r2SCAN meta-GGA run on a Si dangling bond (backed by one Ge, one O and one Si) near the interface of HfO2/SiO2 on Si0.5Ge0.5(001) strained to Si, 0.7 Å into the Si0.5Ge0.5 from interface 1, the upper (001) face of Si0.5Ge0.5 against SiO2, total charge 0, reaction: Si• + HCl → Si-Cl + H (remark: one path at one site in one model; the released atom ends up bonded, not free; not checked against measurements) finished: EIS relative to neutral DB + HCl(g) = 0.58 eV